Simulation summary

1. As<sub>8</sub>O<sub>13</sub> (R3m): r²SCAN+D4 formation energy -1.27 eV per atom
2. sodium tetrafluoroborate (I-42m): r2SCAN (remark: without LO-TO splitting) highest zone-center phonon 1036 cm⁻¹
3. ordered PdGa<sub>0.5</sub>Al<sub>0.5</sub> (Fm-3m): r²SCAN, from the optical spectrum plasma energy of the free electrons 8.16 eV
4. FeInO<sub>4</sub>Zn (R3m): r2SCAN density 6.03 g/cm³, energy above competing phases 10 meV/atom, cohesive energy 4.56 eV/atom
5. CsCl-type KH (Pm-3m): rev-vdW-DF2 density 1.77 g/cm³, energy above competing phases 64 meV/atom; vs expt.: KH (Fm-3m): density = 1470 kg/m³, or 1.47 g/cm³ (298 K)
6. CaMgCd4 (F-43m): r2SCAN formation energy -0.20 eV per atom
7. Te3O7 (P-1): r²SCAN+rVV10 formation energy -0.94 eV per atom
8. O<sub>6</sub>PSrV (P2<sub>1</sub>/c): r2SCAN theoretical least direct gap 2.87 eV